DFT results

When tetragonal RbAuH₃ (#139) is calculated with HSE06, the calculated Eg (direct) is 3.16 eV, the calculated Eg^SOC is 3.10 eV and the calculated min. direct gap (incl. SOC) is 3.11 eV.